Simulation summary

At the LAK on r2SCAN geometries level, an In atom (bonded to 6 O; to 5 O without the defect; 2.79 Å from the defect) at interstitial H (charge -1; as a hydroxyl; nearest metals Zn at 2.4 Å, Ga at 2.5 Å, In at 2.5 Å, In at 2.8 Å and Ga at 3.2 Å) in low-density a-InGaZnO4 (ρ = 5.53 g/cm³) (remark: such values missed their lab check, which had only other elements; a learned potential made the glass; metals trap two of the electrons, and in HSE06 such forms are almost never as stable as charge +1; includes a lasting rearrangement of the glass) shows a ¹¹⁵In C_Q of -278 MHz. According to r2SCAN, an In atom (bonded to 6 O; 3.83 Å from the defect) at interstitial H (charge -1; as a hydroxyl; nearest metals Ga at 2.3 Å, In at 2.6 Å, Ga at 2.7 Å, In at 3.0 Å and Ga at 3.5 Å) in amorphous In-Ga oxide (In:Ga = 2:1) (remark: such values missed their lab check, which had only other elements; a learned potential made the glass; it may ionize in a larger cell; metals trap two of the electrons, and in HSE06 such forms are almost never as stable as charge +1; includes a lasting rearrangement of the glass) has a ¹¹⁵In C_Q of -156 MHz and an electric field gradient asymmetry parameter of 0.65. According to r2SCAN, an In atom (bonded to 5 O; 2.52 Å from the defect) at an O vacancy holding two H (charge +2; as one H on metal and a hydroxyl; the missing O was bonded to 1 In, 1 Ga and 2 Zn; nearest metals Ga at 1.8 Å, Zn at 2.1 Å, In at 2.5 Å, Zn at 2.9 Å and Zn at 3.5 Å) in amorphous In-Ga-Zn oxide (In:Ga:Zn = 4:2:3) (remark: such values missed their lab check, which had only other elements; a learned potential made the glass) has a ¹¹⁵In C_Q of 234 MHz and an electric field gradient asymmetry parameter of 0.81. At the HSE06 on r2SCAN geometries level, an In atom (bonded to 6 O; to 7 O without the defect; 3.52 Å from the defect) at an O vacancy (charge +2; the missing O was bonded to 3 In; nearest metals In at 2.1 Å, In at 2.5 Å, In at 3.3 Å, In at 3.4 Å and In at 3.5 Å) in non-crystalline In2O3 (remark: such values missed their lab check, which had only other elements; a learned potential made the glass; includes a lasting rearrangement of the glass) shows a ¹¹⁵In C_Q of -160 MHz. According to r2SCAN, an In atom (bonded to 5 O; 2.90 Å from the defect) at interstitial H (charge +1; as a hydroxyl; nearest metals Zn at 2.4 Å, Zn at 2.5 Å, Zn at 2.5 Å, Zn at 2.5 Å and In at 2.6 Å) in amorphous indium-zinc oxide (1:3 In:Zn) (remark: such values missed their lab check, which had only other elements; a learned potential made the glass; the sign means little, as η is near 1) has a ¹¹⁵In C_Q of -208 MHz and an electric field gradient asymmetry parameter of 0.99.